- zinc-blende zirconium carbide: PET-OMat-S (machine-learned potential) longitudinal sound velocity vl (polycrystalline) 6.040 km s⁻¹, isotropic aggregate VS 2.820 km s⁻¹, θD from elastic constants 371.2 K [experiment: ZrC (Fm-3m): longitudinal speed of sound 8.24 km/s (298 K), Debye temperature 700 K (from elastic constants, per gram-atom basis, average or preferred value)]